[PBEsol] tetragonal Au-Tl compound AuTl2 in I4/mcm, No. 140, (1 0 1) face, 4.4 Å film: surface energy = 0.48 J/m2
[PBE0] trigonal indium aluminum arsenide InAl2As3 in P3m1, No. 156, neutral As vacancy (V_As) (next to 3 Al and 1 In), 54-atom cell (remark: doubtful): net spin moment of the cell = 1 μB